Computed values

- MoHCp(CO)3 adsorbed on Mo(110) precovered with 11.4 O per nm², lateral cell area: 1.75 nm²: r2SCAN+rVV10//rev-vdW-DF2 (remark: the same calculation in rev-vdW-DF2 missed its lab check on clean surfaces; a bond is so stretched that an adsorbate may be little more than its pieces; it may split as it lands; an adsorbed state may be short-lived; the layer has a lower arrangement that the search missed) adsorption energy penalty vs. the clean surface (positive = weaker binding) 2.60 eV
- Al(CH<sub>3</sub>)<sub>2</sub>Cl* on Al/Sc-terminated Al<sub>3</sub>Sc(111) precovered with 8.6 CH<sub>3</sub>/nm², lateral cell area: 1.16 nm²: r2SCAN+rVV10//rev-vdW-DF2 (remark: the same calculation in rev-vdW-DF2 missed its lab check on clean surfaces; an adsorbed state may be short-lived; it binds differently on the clean surface) adsorption energy penalty vs. the clean surface (positive = weaker binding) 0.81 eV
- MoI<sub>4</sub> on Si-precovered (17.7 nm⁻²), Si-terminated Mo<sub>3</sub>Si(110), lateral cell area: 1.35 nm²: RPBE//rev-vdW-DF2 (remark: the same calculation in rev-vdW-DF2 missed its lab check on clean surfaces; the surface itself rearranges; it may split as it lands; the search may have missed a lower arrangement of the layer) adsorption energy penalty vs. the clean surface (positive = weaker binding) 0.69 eV
- Rh(CH2CHCHCH2)Cp adsorbed on Rh(211) precovered with 7.3 CO per nm², lateral cell area: 1.78 nm²: optB88-vdW//rev-vdW-DF2 (remark: the same calculation in rev-vdW-DF2 missed its lab check on clean surfaces; it binds differently on the clean surface) adsorption energy penalty vs. the clean surface (positive = weaker binding) 0.60 eV
- CH<sub>3</sub>CHCH<sub>2</sub>* on Al/Rh-terminated RhAl(110) precovered with 5.9 Al(CH<sub>3</sub>)/nm², lateral cell area: 1.01 nm²: RPBE//rev-vdW-DF2 (remark: the same calculation in rev-vdW-DF2 missed its lab check on clean surfaces; it binds differently on the clean surface) adsorption energy penalty vs. the clean surface (positive = weaker binding) 0.30 eV
- IrF<sub>6</sub>/IrSi(011) (b < a < c setting, Si-terminated) with 7.6 Cl/nm² preadsorbed, lateral cell area: 1.57 nm²: optB88-vdW//rev-vdW-DF2 (remark: the same calculation in rev-vdW-DF2 missed its lab check on clean surfaces; it may split as it lands) adsorption energy penalty vs. the clean surface (positive = weaker binding) 2.00 eV
- CH<sub>2</sub>OH* on dmpd-precovered Ru(0001) (1.3 dmpd/nm²), 1.59 nm² cell, dmpd: 2,4-dimethylpentadienyl: r2SCAN+rVV10//rev-vdW-DF2 (remark: the same calculation in rev-vdW-DF2 missed its lab check on clean surfaces; the clean surface's cell may differ in width) adsorption energy penalty vs. the clean surface (positive = weaker binding) 0.21 eV
- H<sub>2</sub>O on Ir(111) in the presence of preadsorbed EtCp (1.9 ligands/nm²), lateral cell area: 1.61 nm²: optB88-vdW//rev-vdW-DF2 (remark: the same calculation in rev-vdW-DF2 missed its lab check on clean surfaces; the clean surface's cell may differ in width; it binds differently on the clean surface) adsorption energy penalty vs. the clean surface (positive = weaker binding) -0.02 eV
- EtCpH adsorbed on Ni/Si-terminated NiSi(111) precovered with 1.9 (EtCp) per nm², 1.54 nm² cell, EtCpH: 1-ethylcyclopentadiene: RPBE//rev-vdW-DF2 (remark: the same calculation in rev-vdW-DF2 missed its lab check on clean surfaces; the clean surface's cell may differ in width) adsorption energy penalty vs. the clean surface (positive = weaker binding) 0.69 eV
- SiH<sub>3</sub>Cl on Me-amd-precovered Co/Si-terminated CoSi(100) (3.2 Me-amd/nm²), 1.56 nm² cell, Me-amd: N,N'-dimethylacetamidinate: RPBE//rev-vdW-DF2 (remark: the same calculation in rev-vdW-DF2 missed its lab check on clean surfaces; the surface itself rearranges; the layer rearranges into a higher form than its reference, and a lower one may exist; it may split as it lands; the layer has a lower arrangement that the search missed; the clean surface's cell may differ in width) adsorption energy penalty vs. the clean surface (positive = weaker binding) 1.55 eV
- MoI<sub>4</sub> adsorbate on tetragonal MoSi<sub>2</sub>(112) (Si termination) precovered with CH<sub>3</sub> at 6.5 nm⁻², lateral cell area: 1.24 nm²: RPBE//rev-vdW-DF2 (remark: the same calculation in rev-vdW-DF2 missed its lab check on clean surfaces; the surface itself rearranges; an adsorbed state may be short-lived; it may split as it lands; the layer has a lower arrangement that the search missed; may include a further rebuilding of the surface; it binds differently on the clean surface) adsorption energy penalty vs. the clean surface (positive = weaker binding) 1.84 eV
- Co(Me-amd)2 adsorbed on Si-terminated CoSi2(111) precovered with 8.1 Cl per nm², 1.49 nm² cell, Me-amd: N,N'-dimethylacetamidinate: optB88-vdW//rev-vdW-DF2 (remark: the same calculation in rev-vdW-DF2 missed its lab check on clean surfaces; the surface itself rearranges; includes a transfer of charge that depends on the cell, and is probably overstated; it binds differently on the clean surface) adsorption energy penalty vs. the clean surface (positive = weaker binding) 2.04 eV
- SiH<sub>3</sub>CH<sub>3</sub> on the Ni-terminated (100) surface of δ-Ni<sub>2</sub>Si (axes b < a < c) bearing 13.4 Si atoms per nm², lateral cell area: 1.05 nm²: optB88-vdW//rev-vdW-DF2 (remark: the same calculation in rev-vdW-DF2 missed its lab check on clean surfaces; it may split as it lands; it binds differently on the clean surface) adsorption energy penalty vs. the clean surface (positive = weaker binding) 1.21 eV
- Ta(CH<sub>3</sub>)<sub>3</sub>Cl<sub>2</sub> on Si-terminated TaSi<sub>2</sub>(10-12) with 6.5 I atoms per nm² preadsorbed, lateral cell area: 1.53 nm²: r2SCAN+rVV10//rev-vdW-DF2 (remark: the same calculation in rev-vdW-DF2 missed its lab check on clean surfaces; the surface itself rearranges; an adsorbed state may be short-lived; the search may have missed a lower arrangement of the layer; it binds differently on the clean surface) adsorption energy penalty vs. the clean surface (positive = weaker binding) 0.74 eV
- Ti(CH3CH(CH3)O)4 adsorbed on Si-terminated C54-TiSi2(111) precovered with 2.8 CH3CH(CH3)O per nm², 1.82 nm² cell: rev-vdW-DF2 (remark: this method missed its lab check on clean surfaces; the surface itself rearranges; the search may have missed a lower arrangement of the layer; the clean surface was searched harder than the layer; it binds differently on the clean surface) adsorption energy penalty vs. the clean surface (positive = weaker binding) 0.94 eV
- SiH3 adsorbed on Si-terminated MnP-type RhSi(011) (axes b < a < c) precovered with 4.4 CH2CHCH2 per nm², lateral cell area: 1.58 nm²: optB88-vdW//rev-vdW-DF2 (remark: the same calculation in rev-vdW-DF2 missed its lab check on clean surfaces; an adsorbed state may be short-lived) adsorption energy penalty vs. the clean surface (positive = weaker binding) 0.44 eV